O3-NaCoO$_{2}$ (R-3m, No. 166), +1% biaxial strain in (0001), no Poisson relaxation by r2SCAN -> electron band mass 1.19 m_e